sapphire (alumina), Si_Al-Y_Al associate, charge 0, spin 1/2, about C3 symmetry, nucleus: Al with 6 O at 1.79 to 2.00 Å, 3.76 Å from the atom with the most spin, mean of 3 alike by DD-PBE0 on HSE06 geometries (remark: this charge is never the stable one) -> quadrupole coupling constant CQ(²⁷Al) -5.56 MHz, ∫(ρ↑ − ρ↓) dV over the atom's Voronoi cell 0.003 electrons
wurtzite aluminum nitride [P6_3mc], Mg_Al-Si_Al associate, charge +1, spin 1/2, about C1 symmetry, nucleus: Al with 4 N at 1.86 to 1.91 Å, 1.9 Å from the atom with the most spin by PBEsol on HSE06 geometries (remark: the sign means little, as η is near 1) -> quadrupole coupling constant CQ(²⁷Al) -4.10 MHz